DFT results

Crystal & Case & Method & Remark & Mean energy of the third-lowest majority-spin Zr d level in the conduction band (above the valence band edge) [eV] & Bottom of the third-lowest majority-spin Zr d level in the conduction band (above the valence band edge) [eV] & Top of the third-lowest majority-spin Zr d level in the conduction band (above the valence band edge) [eV] & Filling of the third-lowest majority-spin Zr d level in the conduction band [%] & Share on Zr of the third-lowest majority-spin Zr d level in the conduction band [%] \\
\hline
GaAs (F-43m) with 6.25% of the Ga atoms replaced by Zr (1.4×10²¹ cm⁻³) & periodic dopants in charge state q = 0, undoped lattice parameters from r2SCAN, w/o SOC & HSE06 on r²SCAN geometries & not checked against measurements & 4.33 & 4.33 & 4.33 & 0.0 & 38 \\